First-principles data

At the GGA-PBEsol level, BaMoS4 [I41/a] shows a ΔE_f of -1.0 eV atom⁻¹.
According to r2SCAN+rVV10, W4PtS10 [C2/m] has a ΔE_f of -0.7 eV atom⁻¹.
According to GGA-PBEsol, RaMgBiH [P3m1] has a ΔE_f of -0.6 eV atom⁻¹.
At the PET-OMat-S (machine-learned potential) level, CoPtAs [P4/nmm] shows a ΔE_f of -0.2 eV atom⁻¹.
According to BEEF-vdW, RuIrCo4 [C2/m] (remark: doubtful: it includes the strain energy of another functional's geometry) has a ΔE_f of 0.5 eV atom⁻¹.
According to r²SCAN, SrCa5Te6 [C2/m] has a ΔE_f of -1.9 eV atom⁻¹.
According to HSE, NiAg2Cu2Ir2 [P1] (P1 order with 68% unlike pairs) (remark: doubtful: it includes the strain energy of another functional's geometry) has a ΔE_f of 0.4 eV atom⁻¹.
According to GGA-PBEsol, ordered La3In0.75Al0.25 [P4/mmm] has a ΔE_f of -0.3 eV atom⁻¹.
At the vdW-DF level, TaSnS2Se2 [P-3m1] (remark: doubtful: it includes the strain energy of another functional's geometry) shows a ΔE_f of -0.6 eV atom⁻¹.
According to optPBE-vdW, Pb3S2Te [C2/m] (C2/m order) has a ΔE_f of -0.6 eV atom⁻¹.
At the HSE level, In3GaAsSb3 [Pm] (remark: doubtful: it includes the strain energy of another functional's geometry) shows a ΔE_f of -0.3 eV atom⁻¹.
According to GGA-PBEsol, AgLa2O3H [Immm] has a ΔE_f of -2.0 eV atom⁻¹.
According to PET-OMAD-S (machine-learned potential), YGe [P63/mmc] (optimized from the NiAs prototype) has a ΔE_f of -0.6 eV atom⁻¹.
According to AM05, V5MnOs4 [P4/mmm] (remark: doubtful: it includes the strain energy of another functional's geometry) has a ΔE_f of -0.2 eV atom⁻¹.
According to PET-OMat-S (machine-learned potential), PbGeS2 [P4/mmm] has a ΔE_f of -0.3 eV atom⁻¹.
According to r²SCAN, ordered CoAl0.5In0.5 [P-3m1] has a ΔE_f of -0.1 eV atom⁻¹.
At the GGA-PBEsol level, PtNiSi [P4/nmm] shows a ΔE_f of -0.7 eV atom⁻¹.
At the rMS-RPBEl level, CdAl2C [P63/mmc] shows a ΔE_f of 0.0 eV atom⁻¹.
According to r2SCAN+SOC, Ba2In [P-62m] has a ΔE_f of -0.4 eV atom⁻¹.
At the GGA-PBEsol level, ordered Hf1.5Zr0.5O [C2/m] shows a ΔE_f of -1.8 eV atom⁻¹.
At the TM level, Mo4Cr3WMn4Si4 [P-43m] (remark: doubtful: it includes the strain energy of another functional's geometry) shows a ΔE_f of -0.2 eV atom⁻¹.
At the SCAN level, BaCa2Cd [Cmcm] (remark: doubtful: it includes the strain energy of another functional's geometry) shows a ΔE_f of -0.2 eV atom⁻¹.
At the HSE level, GdSnO [P4/nmm] (remark: doubtful: it includes the strain energy of another functional's geometry) shows a ΔE_f of -2.2 eV atom⁻¹.
According to PET-MAD-S 1.6 (machine-learned potential), Te3Bi4 [R-3m] (remark: doubtful: it includes the strain energy of another functional's geometry) has a ΔE_f of -0.2 eV atom⁻¹.